DFT results

ZnTe (F-43m, #216), +3% uniaxial strain along [111] / PET-OMAD-S+D3(BJ) (machine-learned potential) / elastic strain energy: 6.157 meV atom⁻¹ / uniaxial stress (tension positive): 2.441 GPa
YScAlN3 (P3m1), -3% biaxial strain in the (0001) plane / DFT (r2SCAN) / elastic strain energy: 33.12 meV atom⁻¹ / mean in-plane stress (negative in compression): -15.88 GPa
zinc blende BAs, +3% biaxial strain in the (001) plane, other dimensions held / PET-OMat-S+D3(BJ) (machine-learned potential) / elastic strain energy: 23.66 meV atom⁻¹ / mean in-plane stress (negative in compression): 8.757 GPa
B2AsSb (P-4m2, #115), -0.75% biaxial strain in the (001) plane / DFT-LDA / elastic strain energy: 1.585 meV atom⁻¹ / mean in-plane stress (negative in compression): -2.055 GPa
fluorite-type HgF2, -2.4% uniaxial strain along [111] / DFT (r2SCAN) / elastic strain energy: 0.904 meV atom⁻¹ / uniaxial stress (tension positive): -0.822 GPa
SiGe (P-6m2), -3.6% biaxial strain in the (10-10) plane, other dimensions held / Tersoff (force field) / elastic strain energy: 39.65 meV atom⁻¹ / mean in-plane stress (negative in compression): -8.946 GPa
Zn2STe (P-4m2, #115), +3% biaxial strain in the (001) plane, other dimensions held / DFT (PBEsol) / elastic strain energy: 14.96 meV atom⁻¹ / mean in-plane stress (negative in compression): 3.626 GPa
HfPtSi (F-43m, #216), +1.5% biaxial strain in the (111) plane, other dimensions held / RPBE / elastic strain energy: 9.278 meV atom⁻¹ / mean in-plane stress (negative in compression): 5.001 GPa
antifluorite Na2S (Fm-3m), -3% biaxial strain in the (110) plane / DFT-LDA / elastic strain energy: 8.884 meV atom⁻¹ / mean in-plane stress (negative in compression): -2.193 GPa
cubic SrF2 (Fm-3m), -2.4% biaxial strain in the (001) plane / DFT (PBEsol) / elastic strain energy: 8.937 meV atom⁻¹ / mean in-plane stress (negative in compression): -3.459 GPa
zinc blende GaSb (F-43m, #216), -0.75% biaxial strain in the (110) plane / DFT (PBE) / elastic strain energy: 1.019 meV atom⁻¹ / mean in-plane stress (negative in compression): -0.744 GPa
zinc blende GaP, -1.5% biaxial strain in the (001) plane / PET-OMAD-S (machine-learned potential) / elastic strain energy: 3.612 meV atom⁻¹ / mean in-plane stress (negative in compression): -1.923 GPa
zinc blende CdTe, +1.5% biaxial strain in the (111) plane / Stillinger-Weber (force field) / elastic strain energy: 2.729 meV atom⁻¹ / mean in-plane stress (negative in compression): 0.832 GPa
rhombohedral perovskite LaAlO3, +1% biaxial strain in the (0001) plane, other dimensions held / PBE+D3(BJ) / elastic strain energy: 3.100 meV atom⁻¹ / mean in-plane stress (negative in compression): 4.448 GPa
AlSb (F-43m), +4.5% biaxial strain in the (001) plane, other dimensions held / DFT (PBEsol) / elastic strain energy: 40.73 meV atom⁻¹ / mean in-plane stress (negative in compression): 4.469 GPa
rock salt BaS, +1.6% biaxial strain in the (001) plane / PET-OMat-S+D3(BJ) (machine-learned potential) / elastic strain energy: 5.439 meV atom⁻¹ / mean in-plane stress (negative in compression): 1.595 GPa